First-principles data

tetragonal Al₅P₄Sb [I4̄]; PET-OMAD-S (machine-learned potential); single-crystal elastic constant C44: 51.30 GPa; Hill-averaged Poisson ratio: 0.276; Vickers hardness HV from an empirical formula: 5.965 GPa; aggregate compressional wave velocity VP: 6.649 km/s; vt (polycrystal): 3.699 km/s; elastic Debye temperature θD: 438.4 K
rhombohedral MgCd₃S₂Se₂ [R3m]; PET-OMat-S (machine-learned potential); single-crystal elastic constant C44: 14.55 GPa; Hill-averaged Poisson ratio: 0.347; aggregate compressional wave velocity VP: 3.983 km/s; vt (polycrystal): 1.925 km/s; elastic Debye temperature θD: 214.2 K
tetragonal platinum nickel silicide (PtNiSi) [P4₂/mmc]; MACE-MPA-0 (machine-learned potential); single-crystal elastic constant C44: 53.62 GPa; Hill-averaged Poisson ratio: 0.365; aggregate compressional wave velocity VP: 4.716 km/s; vt (polycrystal): 2.176 km/s; elastic Debye temperature θD: 301.1 K
tetragonal La-Ti-Pd-Rh compound LaTi₂PdRh [I4mm]; MACE-MPA-0 (machine-learned potential); single-crystal elastic constant C44: 17.88 GPa; Hill-averaged Poisson ratio: 0.405; aggregate compressional wave velocity VP: 4.312 km/s; vt (polycrystal): 1.721 km/s; elastic Debye temperature θD: 211.4 K
LuSi2TaO8 [I-4m2]; PET-OMAD-S (machine-learned potential); single-crystal elastic constant C44: 87.78 GPa; Hill-averaged Poisson ratio: 0.305; aggregate compressional wave velocity VP: 7.093 km/s; vt (polycrystal): 3.758 km/s; elastic Debye temperature θD: 564.9 K
hexagonal lanthanum copper oxide (LaCuO₂) [P6₃/mmc]; PET-MAD-S 1.6+D3(BJ) (machine-learned potential); single-crystal elastic constant C44: 11.26 GPa; Hill-averaged Poisson ratio: 0.386
trigonal La₂Ag₂SiSn [P3m1]; PET-OMat-S (machine-learned potential); single-crystal elastic constant C44: 40.79 GPa; Hill-averaged Poisson ratio: 0.280; aggregate compressional wave velocity VP: 3.933 km/s; vt (polycrystal): 2.173 km/s; elastic Debye temperature θD: 245.4 K
CsScS2 [R-3m]; PET-OMat-S (machine-learned potential); single-crystal elastic constant C44: 25.22 GPa; Hill-averaged Poisson ratio: 0.255; aggregate compressional wave velocity VP: 4.648 km/s; vt (polycrystal): 2.664 km/s; elastic Debye temperature θD: 296.4 K